layered hexagonal (held flat) ZnO with Li on 8.33% of the cation sites and Y on 8.33% of the cation sites, stress-free, one quasi-random Zn40Li4Y4O48 cell | r²SCAN+rVV10 | effective coordination number of Zn 4.2 | mean bond length of Zn 2.017 Å | effective coordination number of Li 4.2 | mean bond length of Li 2.058 Å | effective coordination number of Y 4.7 | mean bond length of Y 2.162 Å
zinc blende ZnS with Cd on 50% of the cation sites, stress-free, one quasi-random Zn24Cd24S48 cell | r²SCAN+rVV10 | effective coordination number of Zn 4.0 | mean bond length of Zn 2.342 Å | effective coordination number of Cd 4.0 | mean bond length of Cd 2.519 Å | effective coordination number of S 3.8 | mean bond length of S 2.414 Å